FeB-type MnB, +1.5% [010] uniaxial strain, lateral dimensions fixed by r2SCAN => N(E) within ~0.2 eV of EF 0.208 states/eV per atom, electron spin polarization in an energy window around EF -4.31 %, maximum atom-resolved spin moment 2.179 μB
TiP-type HfAs in P63/mmc by PBEsol => N(E) within ~0.2 eV of EF 0.270 states/eV per atom
Zr2CrAg in P4/mmm, No. 123, biaxially strained by +1% in the (001) plane by PBEsol => N(E) within ~0.2 eV of EF 1.048 states/eV per atom, mean Fermi velocity ⟨vF⟩ 3.001 10⁵ m/s, energy relative to the unstrained structure 1.436 meV per atom, average of the two in-plane principal stresses (tension taken as positive) 1.007 GPa
Pb2ZnSe2Te in I-4m2, No. 119, in the unit cell of Cd2ZnSe2Te by MS-B86bl => N(E) within ~0.2 eV of EF 0.144 states/eV per atom
ZrV2C2 in Immm, No. 71 by r2SCAN => N(E) within ~0.2 eV of EF 0.368 states/eV per atom
NbSe2 in P4_2/mnm, No. 136 by PBEsol => N(E) within ~0.2 eV of EF 0.579 states/eV per atom
ZnFe2Se4 in C2/m by PBEsol => N(E) within ~0.2 eV of EF 0.532 states/eV per atom, electron spin polarization in an energy window around EF 7.30 %, Voigt–Reuss–Hill shear modulus 22.07 GPa, VRH Young's modulus 60.58 GPa, maximum atom-resolved spin moment 1.010 μB, VRH Poisson's ratio 0.373
RuI3 in R-3, No. 148 by vdW-DF-cx => N(E) within ~0.2 eV of EF 1.215 states/eV per atom